Computed values

Crystal & Space group & System & Functional & Remark & Result \\
\hline
Zn6SSe5 & Pmm2, orthorhombic & Cd_Zn defect (site 3 of 4), 1 in 24 & r²SCAN+rVV10 & doubtful: it includes the strain energy of another functional's geometry & ΔE_sub 0.4 eV \\
Pb2As3O6Br & P21/m, monoclinic & Sn_As defect (site 1 of 3), 1 in 12 & r²SCAN+rVV10 & - & ΔE_sub 0.6 eV \\
Zr2B & C2/m & - & DFT-HSE06 & - & calculated band gap 0.0 eV \\
SnGe3 & Cmcm, orthorhombic & - & PBEsol+D3(BJ) & doubtful: it includes the strain energy of another functional's geometry & formation energy from the elements 0.0 eV atom⁻¹ \\
Sn4AuSb & C2/c, monoclinic & - & r²SCAN-L & doubtful: it includes the strain energy of another functional's geometry & formation energy from the elements 0.1 eV atom⁻¹ \\
ThCr2Si2-type Co2NpSi2 & - & Ge_Si defect, 1 in 10 & vdW-DF2 & not the ground state & DOS near EF (about ±0.4 eV) 1.233 states/eV per atom; spin polarization around the Fermi energy 48.83 %; total spin magnetic moment of the cell 19.12 Bohr magnetons; largest single-site spin moment (m_max) 3.386 Bohr magnetons \\
YbGd2In3 & P-3m1 & - & HSE03 & - & calculated band gap 0.0 eV \\
NiBaSi & Cmce, orthorhombic & - & MACE-MPA-0 (machine-learned potential) & without LO-TO splitting & ω_max(Γ) 400 cm⁻¹ \\
rock-salt CrN & Fm-3m & (001) surface, 6.1 Å film & TM & not the ground state & DOS near EF (about ±0.2 eV) 0.958 states/eV per atom; spin polarization around the Fermi energy 74.84 %; largest single-site spin moment (m_max) 2.682 Bohr magnetons \\
rutile (TiO2) & - & Co_Ti defect, 1 in 16 & DFT-r2SCAN & doubtful & ΔE_sub 8.1 eV \\
HfIn2O5 & - & (001)-oriented film, about 11 Å thick (on the ordered crystal's own axes), with V for the outermost In & DFT-r2SCAN & - & electron affinity χ 3.6 eV \\
InYMg & P-62m, hexagonal & Zn_Mg defect, 11.1% Zn & DFT-r2SCAN & - & DOS near EF (about ±0.4 eV) 0.279 states/eV per atom \\